Task: estimate the PBEsol on r2SCAN geometries result for one impact of a neutral 35 eV Ar atom on initially clean Si(100)-p(2×2) buckled-dimer surface with Cl at a coverage of 10.2 × 10¹⁴ cm⁻² (incident along the normal, aimed at a point 0.1 Å from the highest Si atom, on a line that passes 1.85 Å from Cl 1.0 Å above the top and 0.10 Å from Si at the top, slab at 0 K) (remark: not checked against measurements; one trajectory, not a mean).
Answer: net energy change of the relaxed slab plus any departed species at rest, relative to the pristine slab and the free projectile 1.55 eV